Formula; Symmetry; Method; Result
Cu2 O3 Si1; Cmc2₁, orthorhombic; HSE06; "calculated Eg (direct) 3.21 eV; calculated band gap including spin-orbit coupling 2.96 eV"
Cr1 Mo1 V2; R3̄m, rhombohedral; r2SCAN; ΔEf 0.0 eV atom⁻¹
Ag4 Cu1 Ga2; Cmmm, orthorhombic; r2SCAN; "closest Cu–Ga contact distance 2.57 Å; closest Cu–Ag contact distance 2.66 Å; closest Ag–Ga contact distance 2.73 Å"
Au2 La6 N1 O1; P2₁/c, monoclinic; r2SCAN+rVV10; single-crystal elastic constant C46 0.6 GPa
Al2 Cu1 Ti1; P4/mmm, tetragonal; r2SCAN; "elastic shear modulus 83.2 GPa; E-modulus 205 GPa; Poisson's ratio ν 0.23; density ρ 4.75 g cm⁻³; incompressibility K 127 GPa; A^U 0.36"
Ag1 Cl5 Mg1 Rb2; Cmc2₁, orthorhombic; r2SCAN+rVV10; ΔEf -1.9 eV atom⁻¹
F7 Rh1 Sr2; P2₁/c, monoclinic; HSE06; "calculated Eg (direct) 4.53 eV; calculated band gap including spin-orbit coupling 4.45 eV"
NaAg2OsBr8; P2/m; r2SCAN+rVV10; "⟨V_Bader⟩(Na) 9.3 Å^3; ⟨V_Bader⟩(Ag) 19.5 Å^3; ⟨V_Bader⟩(Os) 15.2 Å^3; ⟨V_Bader⟩(Br) 32.8 Å^3"
Bi2 Na3 Np1 Se6; C2/m, monoclinic; r2SCAN+rVV10 shifted to the HSE06 gap; "refractive index at 589 nm normal to the ab plane 2.83; nb(589 nm) 3.05; refractive index na at 589 nm 3.06"
Ti2Ta4C3S3; C2/c; HSE06; calculated VBM–CBM gap 0.0 eV
Au3 Hf2 Pd3; R32, rhombohedral; r2SCAN; maximum ρλ over the transport axes 16.8 ×10⁻¹⁶ Ω m²
Yb7Ni4InGe12; P4/m; r2SCAN; "interband contribution to ε2 at 0.5 eV 56; interband contribution to ε2 at 0.75 eV 37; interband contribution to ε2 at 1 eV 25; interband contribution to ε2 at 1.25 eV 26; interband contribution to ε2 at 1.5 eV 23; interband contribution to ε2 at 2 eV 21"
Ir2 La1 Sc2; I4/mmm, tetragonal; r2SCAN; "unscreened Drude plasma energy 3.52 eV; minimum unscreened plasma energy over polarizations 3.40 eV; lowest plasmon frequency 11.30 eV; solar energy absorption of an opaque layer 46 %; luminous transmittance T_lum for a 10 nm thin film 26 %; hyperbolic bandwidth 0.00 eV"
Fr3FeF6; Fm-3m; HSE06; "calculated Eg (direct) 5.29 eV; calculated band gap including spin-orbit coupling 5.19 eV"
C8H10KNO6S; P-1; r2SCAN+rVV10; atomic volume 10 Å³ per atom
B2 Cr1 O6 Zn1; R3̄, rhombohedral; r2SCAN+U; net spin moment 0.2 μ_B/atom
Ba2ScTcO6; C2/m; r2SCAN; "number of 2p electrons per oxygen atom in filled states 5.0; O 2p-band center vs. EF (occupied states) -3.48 eV"
Ca1 Ga2 O4; Ama2, orthorhombic; r2SCAN; electron effective mass m* 0.39 m₀
Cu3 Si1 Te4; I4̄2m, tetragonal; r2SCAN+rVV10; calculated band gap including spin-orbit coupling 0.00 eV
Ca2 Ga2 Sr1; P4/mbm, tetragonal; r2SCAN; DOS at EF 0.60 per eV per atom
Cu1 Mg14 Y1; P6̄m2, hexagonal; r2SCAN; "Drude plasma frequency 4.24 eV; √⟨v_F²⟩ 5.88 ×10⁵ m/s; ρ0 × λ 17.7 ×10⁻¹⁶ Ω m²; smallest principal plasma frequency 2.56 eV; max. plasma freq. 4.87 eV; ρλ product along the best axis 13.8 ×10⁻¹⁶ Ω m²"
Ag5 F8 Zn1; I4̄, tetragonal; r2SCAN; calculated Eg (direct) 0.77 eV
Bi1 Cl6 Sc1; C2, monoclinic; r2SCAN + SOC; "spin splitting ΔEVB 20 meV; SOC-induced conduction-band spin splitting 140 meV"
WRu2Ir; Cmcm; r2SCAN; ΔEf -0.2 eV atom⁻¹